Calculated properties

formula, case, theory, remark, result
clean TiN (100) facet, "MoCl5 adsorbed on a full inhibitor layer of HCOOH (bound by HCOOH → CHO2* + ½ H2; 5.6 per nm²), less one molecule per cell,, slab cell with a surface area of 1.78 nm²", r2SCAN+rVV10, -, nearest-neighbor distance from the molecule's Cl to surface Ti 2.43 Å; z-position of the precursor Mo relative to the top heavy atom of the undisturbed layer 1.6 Å; Q_Bader(adsorbate) -1.19 e
pristine C54-TiSi2(001), "HfCl4 adsorbed on a full inhibitor layer of 3-hexyne (bound by hexyne → C6H9* + H*; 2.6 per nm²), less one molecule per cell,, slab cell with a surface area of 1.57 nm²", r2SCAN+rVV10, the slab has a lower form, nearest-neighbor distance from the molecule's Cl to surface Ti 2.42 Å; nearest-neighbor distance from the molecule's Hf to surface Si 2.73 Å; z-position of the precursor Hf relative to the top heavy atom of the undisturbed layer -1.2 Å; Q_Bader(adsorbate) -0.62 e